DFT results

With r²SCAN, we obtain for a Ga atom (bonded to 4 O; 3.43 Å from the defect) at an O vacancy (charge 0; the missing O was bonded to 3 In and 1 Ga; nearest metals In at 1.7 Å, In at 2.0 Å, In at 2.4 Å, Ga at 2.4 Å and Ga at 3.4 Å) in amorphous indium-gallium oxide (1:1 In:Ga) (remark: not checked against measurements; a learned potential made the glass; with the core hole its sign may differ) an initial-state ΔBE(Ga 1s) vs. the Ga mean in the defect-free film of 0.03 eV and a Ga 1s BE shift (initial state only, same atom, defective minus pristine) of -0.07 eV.
With HSE, we obtain for an aluminum–beryllium defect pair (Al_Si–Be_Si) in 4H-SiC (4H polytype, charge -1, spin 1, on the hexagonal site of Si and the hexagonal site of Si, about C1 symmetry, nucleus: C with 3 Si at 1.86 to 1.88 Å and 1 Be at 1.90 Å, 3.2 Å from the atom with the most spin) (remark: the ground state is unsure) a smallest-magnitude principal component of the carbon-13 HFC tensor of 13.4 MHz, an intermediate-magnitude principal value of the ¹³C hyperfine tensor of 16.8 MHz, a largest-magnitude principal value of the ¹³C hyperfine tensor of 48.6 MHz and a core polarisation term of the ¹³C isotropic HFCC of -14.4 MHz.
Calculations on the band of the antisymmetric Si-Cl stretch of Cl bonded to Si (one mode per cell) at the reacting site after the step SiHCl3(g) → SiHCl2* + Cl* (at the two atoms of one dimer (bare Si and bare Si)) on (2×1) Si(001) with Cl termination everywhere else (cell area 2.4 nm²) with rev-vdW-DF2 (remark: the product may have lower forms) yield a wave number (harmonic) of 563 1/cm.
With optB88-vdW//rev-vdW-DF2, we obtain for the reaction Al(CH3CH(CH2)CH3)3* → Al(CH3CH(CH2)CH3)2* + CH3CH(CH2)CH3* on Al/Sc-terminated Al3Sc(111) precovered with 2.5 CH3CH(CH2)CH3 per nm² (surface cell area 2.03 nm²) (remark: the same calculation in rev-vdW-DF2 missed its lab check on clean surfaces' barriers) an activation energy from the adsorbed reactant of 0.37 eV and a transition-state destabilisation relative to the clean surface, both energies referenced to the gas (positive = less stable) of 0.27 eV.
With r²SCAN+rVV10, we obtain for wurtzite Al₀.₇₅Y₀.₂₅N(0001) sandwiched between short-circuited Co(0001) electrodes (8 cation planes across the film, ordered cation sublattice with zigzag chains of the minority species, film's in-plane lattice imposed on hcp Co, abrupt interfaces and a single domain assumed) (remark: the same calculation in HSE06 missed its lab check) an n-type Schottky barrier with polarisation pointing away from the interface of 1.42 eV, an n-type Schottky barrier with polarisation pointing towards the interface of 1.72 eV, a hole barrier height for polarization directed away from the interface of 1.86 eV and a hole Schottky barrier height with polarization pointing toward the interface of 1.57 eV.
With HSE06 on r²SCAN geometries, we obtain for the nearest metal to an H on metal at an O vacancy holding two H (charge 0) in amorphous indium-zinc oxide (2:1 In:Zn) (remark: such values missed their lab check, which had only other elements; a learned potential made the glass; some sites aren't minima in HSE06; some sites include a lasting rearrangement of the glass) a site-averaged magnitude of C_Q for ¹¹⁵In (12 sites with In in that position) of 250 MHz, a minimum magnitude of the ¹¹⁵In quadrupolar coupling constant C_Q over 12 In sites of 64 MHz, an upper end of the range of ¹¹⁵In C_Q magnitudes at 12 indium sites of 412 MHz, a 1σ variation over 12 In sites in the unsigned ¹¹⁵In NMR quadrupolar coupling C_Q of 105 MHz, a ⟨abs(C_Q)⟩ of ¹¹⁵In over 6 sites bonded to 4 O and 1 H of 214 MHz and a ⟨abs(C_Q)⟩ of ¹¹⁵In over 5 sites bonded to 5 O and 1 H of 320 MHz.
Calculations on OH precursor or reactant on an unpassivated β-Si₃N₄(101̄0) surface (adsorbed as the whole molecule, 0.76 per square nanometre) with ωB97M-V//r²SCAN+rVV10 (remark: not checked against measurements) yield an adsorption energy E_ads (negative = exothermic) of -5.01 eV.
Calculations on the P PKA in cubic GaP (gallium phosphide) [F4̄3m, No. 216] (20.6 eV transferred to an atom coordinated to 4 Ga, single event, 144 atoms per cell, 0 K, initial momentum along [-0.08 -1 -0.75], 33° off the direction to a bonded atom, P lying 3.8 Å downrange at a lateral offset of 0.6 Å) with RPBE on r²SCAN geometries (remark: not checked against measurements) yield a maximum potential energy along the trajectory relative to the perfect crystal of 14.94 eV.